Calculated properties

Ag2CuPSe4 (I-4), Si substituting for P, 1 in 5 by r2SCAN meta-GGA -> computed largest energy gap near the Fermi level 0.680 eV, computed ε(lowest unoccupied) − ε(highest occupied) 0.000 eV
(110)-oriented InAgAu surface (I4mm), 10.1 Å thick film by HISS+SOC (remark: doubtful: it includes the strain energy of another functional's geometry) -> surface energy 0.51 J m⁻²
Bi2La4AsN2 (C2/m), In substitutional on Bi, 1/6 substitution by optPBE-vdW (remark: doubtful: it includes the strain energy of another functional's geometry) -> substitution energy E_sub 0.51 eV
RhTeBr (P2_1/m), sheet, 4 layers thick by HSE12s -> electron affinity (EA) 5.34 eV
AgNiCa2C (P4/mmm) by HISS -> bulk modulus B0 69 GPa
(110)-oriented Zn4AgBa5 surface (P4/mmm), 11.3 Å thick film by HSE06 hybrid DFT -> computed bandgap energy 0.00 eV
SrCaAg2, (110) film, about 11 Å thick, with Ba for the outermost Ca by BEEF-vdW -> work function φ 2.57 eV
ordered Cd0.75Zn0.25Se0.25Te0.75 (Pm), neutral vacancy on the Zn sublattice, 32 atoms per supercell, pure elements as reference by HSE06 hybrid DFT (remark: doubtful: it includes the strain energy of another functional's geometry) -> defect formation energy 3.44 eV
CaMg11Pd (C2/m) by AM05 -> density of electronic states g(E) within roughly 0.4 eV on either side of the Fermi level 0.475 states/eV per atom
(11-20)-oriented AlMgB4 surface (P6/mmm), 7.6 Å thick film by r2SCAN meta-GGA -> density of electronic states g(E) within roughly 0.2 eV on either side of the Fermi level 0.202 states/eV per atom
ZnCd5S5Se (Cm), As substitutional on S (site 1 of 5), 6.67% As doping by DD-PBE0 (remark: doubtful: differences from other cells or methods may come from unequal k-meshes, smearings or other settings) -> computed largest energy gap near the Fermi level 0.996 eV
(110)-oriented Al4ScY3 surface (P4/mmm), 7.4 Å thick film by PET-OMat-S (machine-learned potential) -> surface energy 1.13 J m⁻²
ordered Ga0.375Al0.625P0.625Sb0.375 (Pmm2), B substitutional on Al (site 2 of 5), 1/10 substitution by DFT (PBEsol) -> substitution energy E_sub 1.55 eV
β-silicon nitride, In substitutional on Si, 1/12 substitution by HSE03 (remark: doubtful: the moment doesn't fit the electron count, so bands are partly filled on this k-mesh) -> computed largest energy gap near the Fermi level 4.855 eV, computed ε(lowest unoccupied) − ε(highest occupied) 0.000 eV, M_tot per cell 0.742 μB, largest on-site spin moment 0.248 μB; vs lab value: undoped Si3N4 (amorphous): band gap 5.0 eV (298 K)
ordered Hg0.6Zn0.4Se (Cm) by MS0 -> computed ε(lowest unoccupied) − ε(highest occupied) 0.000 eV
V2ZnO4 (R3m), neutral antisite vanadium on the Zn sublattice (6-fold site), simulation box of 28 atoms by r2SCAN meta-GGA -> average outward displacement of the defect's nearest neighbors -0.065 Å, maximum host-atom displacement 0.108 Å